First-principles data

r²SCAN predicts that RhIr7 (Fm-3m) has a plasma frequency of 9.69 eV, a rms Fermi velocity of 7.40 ×10⁵ m/s and a resistivity times mean free path of 4.08 ×10⁻¹⁶ Ω m².
r2SCAN+rVV10 gives the Ba-In-Bi compound Ba3In4Bi4 (Immm) an elastic constant (C44) of 5.7 GPa, an elastic constant (C55) of 11.5 GPa and an elastic constant (C66) of 19.3 GPa.
r²SCAN gives the Ni-Ir-Sn compound Ni2IrSn4 (R-3m) an interband ε2 (0.5 eV) of 37, an interband ε2 (0.75 eV) of 42, an interband ε2 (1 eV) of 20, an interband ε2 (1.25 eV) of 18, an interband ε2 (1.5 eV) of 17 and an interband ε2 (2 eV) of 18.
r²SCAN gives the La-Sc-Ag compound LaScAg2 (P4/mmm) an interband ε2 (0.5 eV) of 81, an interband ε2 (0.75 eV) of 53, an interband ε2 (1 eV) of 23, an interband ε2 (1.25 eV) of 14, an interband ε2 (1.5 eV) of 14 and an interband ε2 (2 eV) of 11.
r2SCAN+rVV10 gives Pb5Te4Se (I4/mmm) an electron density of states mass of 0.63 m_e, an effective density of conduction states at 300 K of 1.3e+19 per cm³, a distance to the next conduction band of 0.37 eV, a hole mass of 0.16 m_e, a hole density of states mass of 0.52 m_e and an effective density of valence states at 300 K of 9.5e+18 per cm³.
r²SCAN gives Ce2OsN3 (cerium osmium nitride) (Immm) a nearest neighbours (Os–N) of 1.90 Å and a nearest neighbours (Ce–N) of 2.30 Å.
r2SCAN+rVV10 predicts that SnSeS (C2/m) has a nearest neighbours (Sn–S) of 2.57 Å and a nearest neighbours (Sn–Se) of 2.70 Å.
r²SCAN gives Hf2ZrNiPd3As4 (Pm) a states at Fermi level with spin-orbit coupling of 0.09 per eV per atom.
r²SCAN predicts that the Ba-Pt-Cu compound BaPt2Cu (R3m) has a calculated band gap with spin-orbit coupling of 0.00 eV.
r²SCAN predicts that ZnTi6N4 (Cmcm) has a unscreened plasma energy of free electrons of 2.69 eV, a least unscreened plasma energy over polarisations of 1.93 eV, a lowest plasmon of 16.24 eV, a plasmonic quality −ε1/ε2 at 633 nm of 0.12, a sunlight absorbed by an opaque piece of 43 % and a daylight through a 10 nm film of 25 %.
r²SCAN predicts that Sc2HfNi4Si4 (scandium hafnium nickel silicide) (Immm) has an electrons per atom (filled shells, Si 3p) of 3.2 and a band centre from the Fermi level (filled shells, Si 3p) of -3.52 eV.
r²SCAN gives TiMnIrGe (titanium manganese iridium germanide) (F-43m) a gap slope with pressure of -5.4 meV/GPa, a calculated gap slope with log volume of 1.30 eV, a calculated least direct gap slope with log volume of -0.97 eV and a hydrostatic bulk modulus of 239 GPa.
r²SCAN predicts that ThIr5 (P6/mmm) has a bulk modulus of 265 GPa.
r²SCAN predicts that BaRh6B4 (barium rhodium boride) (P6/mmm) has a formation energy of -0.43 eV per atom.
r2SCAN+U+rVV10 shifted to the HSE06 gap predicts that Cs3AgMn2Br8 (P-3m1) has a refractive index at long wavelengths of 1.78, an electronic permittivity of 3.16, a refractive index at 589 nm of 1.82, a birefringence at long wavelengths of 0.039, a birefringence at 589 nm of 0.041 and a Abbe number of 28.
r²SCAN predicts that the Cr-Rh compound CrRh (Pmma) has a unscreened plasma energy of free electrons of 4.09 eV, a lowest plasmon of 10.04 eV, a plasmonic quality −ε1/ε2 at 633 nm of 0.24, a sunlight absorbed by an opaque piece of 33 %, a daylight through a 10 nm film of 16 % and a mean interband ε2 from 800 to 2500 nm of 67.
r2SCAN+rVV10 gives Cs2SiTe2S (C2/m) an electrons per atom (filled shells, Cs 5p) of 6.0, a band centre from the valence band top (filled shells, Cs 5p) of -8.23 eV, an electrons per atom (filled shells, Si 3p) of 2.3, an electrons per atom (filled shells, Te 5s) of 1.8, a band centre from the valence band top (filled shells, Te 5s) of -9.83 eV and an electrons per atom (filled shells, Te 5p) of 4.8.
r²SCAN gives Fe6Co2N (iron cobalt nitride) (I4/mmm) a quadrupole coupling size (N) of 1.24 MHz and a highest NQR line (N) of 0.932 MHz.
r²SCAN gives LiCaGe (lithium calcium germanide) (Pnma) a field gradient Vzz (Li) of 0.05 ×10²¹ V/m², a field gradient's asymmetry (Li) of 0.66, a quadrupole coupling size (Li) of 0.049 MHz, a highest NQR line (Li) of 0.026 MHz, a field gradient Vzz (Ca) of 0.77 ×10²¹ V/m² and a field gradient's asymmetry (Ca) of 0.48.
r²SCAN gives the Pd-Pt-Au compound Pd4PtAu7 (P-3m1) a mean interband ε2 from 800 to 2500 nm of 36.
r²SCAN gives the Ca-Zn-Al compound Ca4ZnAl (P4/mmm) a reflectance (450 nm) of 45 %, a reflectance (550 nm) of 69 %, a reflectance (633 nm) of 71 % and a reflectance (650 nm) of 71 %.
r2SCAN+rVV10 shifted to the HSE06 gap gives Zn2Sn2Sb3P (C2) a calculated onset above band gap of 0.13 eV, an onset of direct absorption at 10 per μm of 1.69 eV, a direct absorption at 589 nm of 40 per μm and an efficiency of an ideal solar cell 0.5 μm thick by direct absorption of 18.9 %.
r2SCAN+rVV10 shifted to the HSE06 gap predicts that KLiI2 (Cmcm) has a refractive index at long wavelengths of 1.79, an electronic permittivity of 3.20, a refractive index at 589 nm of 1.83, a birefringence at long wavelengths of 0.006, a birefringence at 589 nm of 0.005 and a Abbe number of 27.
r²SCAN gives the Mg-Ir-Cu-Zn compound MgIrCuZn (Pmmm) an interband ε2 (0.5 eV) of 61, an interband ε2 (0.75 eV) of 39, an interband ε2 (1 eV) of 31, an interband ε2 (1.25 eV) of 23, an interband ε2 (1.5 eV) of 20 and an interband ε2 (2 eV) of 15.